According to rev-vdW-DF2, the reaction Rh(hfac)(CO)2* → Rh(hfac)(CO)* + CO* on Rh(211) precovered with 5.6 CO per nm² (1.78 nm² cell, hfac: hexafluoroacetylacetonate) has a r(Rh···C) of the scissile bond in the transition structure of 2.44 Å, a transition-state imaginary-mode wavenumber with immobile slab atoms, sign dropped of 127 1/cm, a Bader charge on the adsorbate in the transition state (net) of -0.92 e and a ΔZPE‡ (forward) of -0.04 eV.